r2SCAN, by a search for non-collinear orders run on CdMnS2 (space group P3m1) finished: net magnetic moment (non-collinear calculation) = 0.00 μB per formula unit